Simulation summary

When a surface O atom (bonded to 2 Hf, and to Ta of the adsorbate; 0.6 Å below the adsorbate-free surface's top heavy atom) beside the adsorbed product of the step O-Ta(NMe2)4* + H2O → O-Ta(NMe2)3(OH)* + HNMe2 (earlier: Ta(NMe2)5 binds at O-H and loses NMe2 as HNMe2) on monoclinic HfO₂(1̄11) hydroxylated to 2.3 bridged and 2.3 terminal OH groups/nm² (coverage 0.76 per nm²) is calculated with r2SCAN+rVV10 (remark: the product may have lower forms), the minimum O–Hf bond length is 2.11 angstrom, the max. O-Hf bond distance is 2.20 angstrom and the r(O_surf–Ta_ads) is 2.01 angstrom.